First-principles data

## heterojunction formed by Si0.5Ge0.5 on (001)-oriented Ge
r²SCAN results
remark: the alloy is an ordered stand-in
valence band step from Ge to Si0.5Ge0.5: -0.08 eV
conduction band step from Ge to Si0.5Ge0.5: -0.13 eV

## interface between Ge and the Si(111) substrate
HSE results
valence band step from Si to Ge: 0.94 eV
conduction band step from Si to Ge: 0.35 eV